First-principles data

Within DFT (r2SCAN), Ra2ZnTeO6 [R-3m] is found to have a net magnetization of 0.0 μB/atom.
Within DFT (r2SCAN), Sc3ZrC2NHF [R3m] is found to have a net magnetization of 0.0 μB/atom.
Na4MgGa2SnO8 [P2/m] was studied in r2SCAN+rVV10, where its net magnetization equals 0.0 μB/atom.
Within DFT (r2SCAN), Cu16Ta3Nb12WO48 [Cm] (remark: the magnetic order is undecided) is found to have a net magnetization of 0.0 μB/atom.